Formula & Case & Theory & Remark & Result \\
\hline
bcc W(110) after random deposition of 7.9 F atoms/nm² and subsequent annealing & arithmetic mean, n = 2 samples, simulation cell 114 Å² in area & PBEsol + Boltzmann transport & the same calculation in r2SCAN missed its lab check & diffuse scattering fraction 1 - p (0 for specular scattering) 0.532; thickness-normalized surface resistivity contribution, Δρ·t per surface, thick film, current-direction average 7.14 μΩ cm nm; (ρ − ρ$_{bulk}$)·d per surface of a thick film, current parallel to [001] 7.69 μΩ cm nm; (ρ − ρ$_{bulk}$)·d per surface of a thick film, current parallel to [1-10] 6.58 μΩ cm nm \\
fcc Cu(322) with a flat, clean surface & primitive surface cell & LAK + Boltzmann transport & the same calculation in r2SCAN missed its lab check & diffuse scattering fraction 1 - p (0 for specular scattering) 0.371; thickness-normalized surface resistivity contribution, Δρ·t per surface, thick film, current-direction average 4.37 μΩ cm nm; (ρ − ρ$_{bulk}$)·d per surface of a thick film, current parallel to [01-1] 3.34 μΩ cm nm; (ρ − ρ$_{bulk}$)·d per surface of a thick film, current parallel to [4-3-3] 5.40 μΩ cm nm; pre-relaxation diffuseness 1 - p of electron scattering (0 if perfectly specular) 0.375; thickness-normalised excess resistivity Δρ·d for one surface of a thick film, 100% diffuse scattering 11.78 μΩ cm nm \\
fcc Ir(100) dosed at random with N to 7.6 atoms/nm² and then annealed & arithmetic mean, n = 2 samples, simulation cell 118 Å² in area & r2SCAN + Boltzmann transport & this method missed its lab check & diffuse scattering fraction 1 - p (0 for specular scattering) 0.867; (ρ − ρ$_{bulk}$)·d per surface of a thick film 6.43 μΩ cm nm \\
Ir/IrAl(110), CsCl-type substrate, one adsorbed Ir atom per cell & lateral cell area of 101 Å² & r2SCAN + Boltzmann transport & this method missed its lab check on pure metals; a wider cell would probably scatter more & diffuse scattering fraction 1 - p (0 for specular scattering) 0.299; thickness-normalized surface resistivity contribution, Δρ·t per surface, thick film, current-direction average 13.00 μΩ cm nm; (ρ − ρ$_{bulk}$)·d per surface of a thick film, current parallel to [001] 5.10 μΩ cm nm; (ρ − ρ$_{bulk}$)·d per surface of a thick film, current parallel to [1-10] 20.65 μΩ cm nm; defect cross-section for diffuse scattering 5.2 Å²; increase in ρt over the clean surface, normalized to 1 defect per nm² 2.24 μΩ cm nm \\
Pnma Rh2Si(010) with one adsorbed C atom per cell & lateral cell area of 80 Å² & LAK + Boltzmann transport & the same calculation in r2SCAN missed its lab check on pure metals; a wider cell would probably scatter more & diffuse scattering fraction 1 - p (0 for specular scattering) 0.628; thickness-normalized surface resistivity contribution, Δρ·t per surface, thick film, current-direction average 15.05 μΩ cm nm; (ρ − ρ$_{bulk}$)·d per surface of a thick film, current parallel to [100] 19.89 μΩ cm nm; (ρ − ρ$_{bulk}$)·d per surface of a thick film, current parallel to [001] 10.21 μΩ cm nm; defect cross-section for diffuse scattering 13.6 Å²; increase in ρt over the clean surface, normalized to 1 defect per nm² 3.25 μΩ cm nm \\
Al-terminated CsCl-type NiAl(100) with 7.6 F atoms per nm², deposited at random and annealed & arithmetic mean, n = 2 samples, simulation cell 131 Å² in area & r2SCAN + Boltzmann transport & this method missed its lab check on pure metals & diffuse scattering fraction 1 - p (0 for specular scattering) 0.538; (ρ − ρ$_{bulk}$)·d per surface of a thick film 6.12 μΩ cm nm \\
MnP-type RhSi(010) with a flat, clean surface & 142 Å² surface cell & r2SCAN + Boltzmann transport & this method missed its lab check on pure metals & diffuse scattering fraction 1 - p (0 for specular scattering) 0.730; thickness-normalized surface resistivity contribution, Δρ·t per surface, thick film, current-direction average 145.47 μΩ cm nm; (ρ − ρ$_{bulk}$)·d per surface of a thick film, current parallel to [100] 242.10 μΩ cm nm; (ρ − ρ$_{bulk}$)·d per surface of a thick film, current parallel to [001] 48.88 μΩ cm nm; pre-relaxation diffuseness 1 - p of electron scattering (0 if perfectly specular) 0.814; thickness-normalised excess resistivity Δρ·d for one surface of a thick film, 100% diffuse scattering 199.16 μΩ cm nm \\
C54 TiSi2(001) with 8.3 H atoms per nm², deposited at random and annealed & mean of 2 samples, 157 Å² surface cell, with a the shortest axis and c the longest & LAK + Boltzmann transport & the same calculation in r2SCAN missed its lab check on pure metals; the bare face reconstructs in this cell & diffuse scattering fraction 1 - p (0 for specular scattering) 0.764; thickness-normalized surface resistivity contribution, Δρ·t per surface, thick film, current-direction average 12.50 μΩ cm nm; (ρ − ρ$_{bulk}$)·d per surface of a thick film, current parallel to [100] 13.86 μΩ cm nm; (ρ − ρ$_{bulk}$)·d per surface of a thick film, current parallel to [010] 11.12 μΩ cm nm \\
hcp Ru(10-10) surface with a single C adatom per surface supercell & cleavage plane chosen to leave the surface layer 0.78 Å above the adjacent layer, periodic surface cell of 92 Å² & r2SCAN + Boltzmann transport & this method missed its lab check & diffuse scattering fraction 1 - p (0 for specular scattering) 0.701; thickness-normalized surface resistivity contribution, Δρ·t per surface, thick film, current-direction average 4.74 μΩ cm nm; (ρ − ρ$_{bulk}$)·d per surface of a thick film, current parallel to [1-210] 5.88 μΩ cm nm; (ρ − ρ$_{bulk}$)·d per surface of a thick film, current parallel to [0001] 3.59 μΩ cm nm; defect cross-section for diffuse scattering 22.8 Å²; increase in ρt over the clean surface, normalized to 1 defect per nm² 1.54 μΩ cm nm \\
bcc Mo(211) roughened by a two-layer-high mound of about one monolayer of its own atoms & 146 Å² surface cell & r2SCAN + Boltzmann transport & this method missed its lab check & diffuse scattering fraction 1 - p (0 for specular scattering) 0.784; thickness-normalized surface resistivity contribution, Δρ·t per surface, thick film, current-direction average 9.00 μΩ cm nm; (ρ − ρ$_{bulk}$)·d per surface of a thick film, current parallel to [1-1-1] 7.84 μΩ cm nm; (ρ − ρ$_{bulk}$)·d per surface of a thick film, current parallel to [01-1] 10.15 μΩ cm nm \\
Ni-terminated δ-Ni2Si(001) with a flat, clean surface & cleavage plane chosen to leave the surface layer 0.38 Å above the adjacent (Si) layer, primitive (1×1) cell & LAK + Boltzmann transport & the same calculation in r2SCAN missed its lab check on pure metals & diffuse scattering fraction 1 - p (0 for specular scattering) 0.235; thickness-normalized surface resistivity contribution, Δρ·t per surface, thick film, current-direction average 4.33 μΩ cm nm; (ρ − ρ$_{bulk}$)·d per surface of a thick film, current parallel to [010] 5.62 μΩ cm nm; (ρ − ρ$_{bulk}$)·d per surface of a thick film, current parallel to [100] 3.04 μΩ cm nm; pre-relaxation diffuseness 1 - p of electron scattering (0 if perfectly specular) 0.231; thickness-normalised excess resistivity Δρ·d for one surface of a thick film, 100% diffuse scattering 18.38 μΩ cm nm \\
fcc Rh(111) with a single Al adatom per supercell & lateral cell area of 100 Å² & PBEsol + Boltzmann transport & the same calculation in r2SCAN missed its lab check & diffuse scattering fraction 1 - p (0 for specular scattering) 0.720; (ρ − ρ$_{bulk}$)·d per surface of a thick film 3.76 μΩ cm nm; defect cross-section for diffuse scattering 9.7 Å²; increase in ρt over the clean surface, normalized to 1 defect per nm² 0.51 μΩ cm nm \\